Computed values

r²SCAN's bands fitted to HSE06's (with spin-orbit coupling) predicts that AuInTe₄Zn₂ in I4̄2m, #121 (temperature: 600, bands: hse06, doping: 19) has a band gap (+) or band overlap (−) of the band structure used, in HSE06 with SOC of 0.79 eV.
r²SCAN's bands fitted to HSE06's (with spin-orbit coupling) gives HfMoS₂Te₂ in P3̄m1, #164 (temperature: 300, bands: hse06, doping: 20) a band gap (+) or band overlap (−) of the band structure used, in HSE06 with SOC of 0.05 eV.
r²SCAN's bands fitted to HSE06's (with spin-orbit coupling) gives As₂Pd₅Se₈ in C2/c, #15 (temperature: 600, bands: hse06, doping: 19) a band gap (+) or band overlap (−) of the band structure used, in HSE06 with SOC of 0.70 eV.
r²SCAN's bands fitted to HSE06's (with spin-orbit coupling) gives GeTe₃Tl₃ in R3̄, #148 (temperature: 600, bands: hse06, doping: 19) a band gap (+) or band overlap (−) of the band structure used, in HSE06 with SOC of 1.18 eV.